{"compound": "(11-20)-oriented Ga5N2As2Sb surface", "space_group": "#160", "system": "5.6 Å thick film", "method": "r2SCAN meta-GGA", "γ_surf [J/m²]": 0.35}